Calculated properties

ωB97M-V/SMD//B3LYP-D4 predicts that Zr–N bond scission in Zr(OH)3-NHZr(OH)3 (oxidized Zr nitride surface cluster) by aqueous H2O2 with retention of the O–O bond (3 further explicit waters, etchant at 1 mol/L, a path on which the metal first binds the new group) (remark: this method missed its lab check; no saddle was found, so a constrained structure stands in for it; includes the metal's uptake of water; the metal may hold too few waters; forms with a further bridge, which can be much lower, were left out) has a ΔG of TS1 for Zr-O bond formation at 25 °C with respect to the separate reactants of -104.5 kJ mol⁻¹ and a fourth transition-state free energy with respect to infinitely separated reactants (zirconium–nitrogen bond cleavage, 25 °C) of -104.9 kJ mol⁻¹.
DLPNO-CCSD(T)/CBS//B3LYP-D4 plus ωB97M-V/SMD solvation predicts that the aqueous cleavage of the Si-O bond of Si(CH3)3-OSi(OH)3 (a cluster model of a silylated oxide or low-k film) by HF (3 further explicit waters, etchant at 1 mol/L, associative path) (remark: this method missed its lab check; in ωB97M-V/SMD it lies below a neighboring minimum, so is no barrier from that side) has a Gibbs free energy of the first transition state (Si-F bond formation and 2 H transfers) relative to the separated reactants at 25 °C of 116.4 kJ mol⁻¹ and a relative Gibbs energy of TS2 at 25 °C (Si-O cleavage and 2 H transfers, separated reactants set to zero) of 116.0 kJ mol⁻¹.
PBE0-D3(BJ)/SMD//B3LYP-D4 gives the aqueous cleavage of the Si-H bond of SiH-H on an edge of a ten-atom cage cut from silicon and capped with H, as on a (100) face (a cluster model of silicon) by HF2⁻ (3 further explicit waters, etchant at 1 mol/L, associative path) (remark: this method missed its lab check; a structure keeps a stray imaginary mode; the vibrations don't confirm a saddle) a ΔG of TS1 for Si-F bond formation at 25 °C with respect to the separate reactants of 112.6 kJ mol⁻¹.
r2SCAN-D4/SMD//B3LYP-D4 predicts that the Si–N bond-breaking step in wet etching of silicon nitride by aqueous HF in the presence of H3O⁺ (SiH-NH at one corner of a Si4(NH)6 cage cluster, H at the others) (3 further explicit waters, etchant at 1 mol/L, its parts already together, associative path) (remark: this method missed its lab check; in ωB97M-V/SMD it lies below a neighboring minimum, so is no barrier from that side) has a Gibbs free energy of the first transition state (Si-F bond formation and 3 H transfers) relative to the separated reactants at 25 °C of -23.1 kJ mol⁻¹ and a ΔG of TS2 vs. separated reactants (Si–N cleavage, 25 °C) of -85.3 kJ mol⁻¹.
ωB97M-V/SMD//B3LYP-D4 gives the aqueous cleavage of the Mo-O bond of MoO2(OH)-OMoO2OH (a cluster model of MoO3) by HF with H3O⁺ (3 further explicit waters, etchant at 1 mol/L, its parts already together, a path on which the metal first binds the new group) (remark: this method missed its lab check; in ωB97M-V/SMD it lies below a neighboring minimum, so is no barrier from that side; includes the metal's uptake of water; the metal may hold too few waters; forms with a further bridge, which can be much lower, were left out) a Gibbs free energy difference ΔG at 25 °C of transition state 1 (Mo-F formation accompanied by H transfer) with respect to the sum of the isolated reactants of 27.6 kJ mol⁻¹ and a G_rel of the 3rd TS (Mo-O bond-breaking step, T = 25 °C, zero at isolated reactants) of 25.6 kJ mol⁻¹.
LC-ωPBE-D3(BJ)/SMD//B3LYP-D4 predicts that the aqueous cleavage of the Si-O bond of Si(CH(CH3)2)(OH)2-OSiH3 (a cluster model of a low-k film or a silane's monolayer) by water (3 further explicit waters, in pure water, associative path) (remark: this method missed its lab check; in ωB97M-V/SMD it lies below a neighboring minimum, so is no barrier from that side) has a Gibbs free energy of the first transition state (Si-O bond formation and 2 H transfers) relative to the separated reactants at 25 °C of 105.9 kJ mol⁻¹ and a Gibbs free energy of TS2 (Si–O bond cleavage with H transfer) relative to the separated reactants at 25 °C of 104.3 kJ mol⁻¹.
ωB97M-V/SMD//B3LYP-D4 gives the aqueous cleavage of the W-O bond of WO2(OH)-OWO2OH (a cluster model of WO3) by HO2⁻ (keeping its O-O bond) (3 further explicit waters, etchant at 1 mol/L, a path on which the metal first binds the new group) (remark: this method missed its lab check; the vibrations don't confirm a saddle; includes the metal's uptake of water; the metal may hold too few waters; forms with a further bridge, which can be much lower, were left out) a ΔG of TS1 for W-O bond formation at 25 °C with respect to the separate reactants of -72.7 kJ mol⁻¹.
ωB97M-V/SMD//B3LYP-D4 gives the aqueous cleavage of the Si-Cl bond of SiCl3-Cl by F⁻ (3 further explicit waters, etchant at 1 mol/L, associative path) (remark: this method missed its lab check; in ωB97M-V/SMD it lies below a neighboring minimum, so is no barrier from that side) a ΔG of TS1 for Si-F bond formation at 25 °C with respect to the separate reactants of 38.9 kJ mol⁻¹.
LC-ωPBE-D3(BJ)/SMD//B3LYP-D4 gives the aqueous cleavage of the In-Sb bond of In(OH)2(H2O)-SbH2 (a cluster model of InSb) by OH⁻ (3 further explicit waters, etchant at 1 mol/L, hydrolysis) (remark: this method missed its lab check; no saddle was found, so a constrained structure stands in for it; includes the metal's uptake of water; the metal may hold too few waters) a ΔG‡ of the first step (concerted In–O formation and In–Sb cleavage) measured from the separated reactants at 25 °C of 66.8 kJ mol⁻¹.
ωB97M-V/SMD//B3LYP-D4 gives the aqueous SiH3-F + H2O reaction (Si–F cleavage assisted by HF) (3 further explicit waters, etchant at 1 mol/L, associative path) (remark: this method missed its lab check; no saddle was found, so a constrained structure stands in for it) a ΔG of TS1 for Si-O bond formation at 25 °C with respect to the separate reactants of 27.8 kJ mol⁻¹.
ωB97M-V/SMD//B3LYP-D4 predicts that Si–Si bond cleavage by water in the Si cluster model Si(OH)3-SiH3 in the aqueous phase (1 further explicit water, in pure water, associative path) (remark: this method missed its lab check; in ωB97M-V/SMD it lies below a neighboring minimum, so is no barrier from that side) has a ΔG of TS1 for Si-O bond formation at 25 °C with respect to the separate reactants of 65.3 kJ mol⁻¹.
r2SCAN-D4/SMD//B3LYP-D4 gives the oxidative attack of aqueous HO2⁻ on the Ge–Si bond of the GeH2(SiH3)–SiH3 cluster model of SiGe (2 further explicit waters, etchant at 1 mol/L, multistep oxidation) (remark: this method missed its lab check; the vibrations don't confirm a saddle) a ΔG of TS1 for Si-O bond formation at 25 °C with respect to the separate reactants of 32.7 kJ mol⁻¹.
ωB97M-V/SMD//B3LYP-D4 gives hydrolysis of the Si–Ge bond in the SiGe cluster model SiH(GeH3)2-GeH3 by H2O in aqueous solution (3 further explicit waters, in pure water, associative path) (remark: this method missed its lab check; in ωB97M-V/SMD it lies below a neighboring minimum, so is no barrier from that side) a Gibbs free energy of the first transition state (Si-O bond formation and 2 H transfers) relative to the separated reactants at 25 °C of 118.6 kJ mol⁻¹ and a ΔG of TS2 vs. separated reactants (Si–Ge cleavage, 25 °C) of 119.4 kJ mol⁻¹.
LC-ωPBE-D3(BJ)/SMD//B3LYP-D4 predicts that Si-F bond breaking in SiF3-F (etchant: NH3, solvent: water) (3 further explicit waters, etchant at 1 mol/L, associative path) (remark: this method missed its lab check; no saddle was found, so a constrained structure stands in for it; in ωB97M-V/SMD it lies below a neighboring minimum, so is no barrier from that side) has a Gibbs free energy of the first transition state (Si-O bond formation and 2 H transfers) relative to the separated reactants at 25 °C of 32.2 kJ mol⁻¹.
r2SCAN-D4/SMD//B3LYP-D4 gives the Sn–O bond-breaking reaction of H3PO4 with the Sn(CH3)(OH)2-OSn(OH)2CH3 cluster (Sn-oxo photoresist model) in water (3 further explicit waters, etchant at 1 mol/L, a path on which the metal first binds the new group) (remark: this method missed its lab check; no saddle was found, so a constrained structure stands in for it; includes the metal's uptake of water; the metal may hold too few waters; forms with a further bridge, which can be much lower, were left out) a ΔG of TS1 for Sn-O bond formation at 25 °C with respect to the separate reactants of -23.5 kJ mol⁻¹ and a G_rel of the 3rd TS (Sn-O bond-breaking step, T = 25 °C, zero at isolated reactants) of -32.4 kJ mol⁻¹.
DLPNO-CCSD(T)/CBS//B3LYP-D4 plus ωB97M-V/SMD solvation gives Si–Si bond rupture in aqueous medium with HF2⁻ as the etching species (silicon represented by the cluster Si(SiH3)F2–SiH3) (3 further explicit waters, etchant at 1 mol/L, associative path) (remark: this method missed its lab check; in ωB97M-V/SMD it lies below a neighboring minimum, so is no barrier from that side; the vibrations don't confirm a saddle) a ΔG of TS1 for Si-F bond formation at 25 °C with respect to the separate reactants of 17.3 kJ mol⁻¹.